Computed values

At the PBEsol+DMFT level, V5Al (Cmmm, #65) (in the Nb5Al lattice) shows a largest long-lived d-shell local moment in the paramagnetic state of 1.757 μB, a largest instantaneous d-shell magnetic moment of 2.562 μB and a quasiparticle mass enhancement factor m*/mb of 2.264.

At the PET-MAD-S 1.6+D3(BJ) (machine-learned potential) level, CsRb2LuI6 (R3, #146) shows a minimum optical phonon frequency ω_min at the Γ point (imaginary modes negative) of 24.11 1/cm.

At the HSE06 hybrid DFT level, KSeO2F (P21/m, #11) (under uniaxial strain of +1.6% in the [100] direction, other dimensions fixed) shows a minimum optical phonon frequency ω_min at the Γ point (imaginary modes negative) of 43.93 1/cm.

According to r2SCAN meta-GGA, Nb3WSn2 (Amm2, #38) has a minimum optical phonon frequency ω_min at the Γ point (imaginary modes negative) of 100.2 1/cm.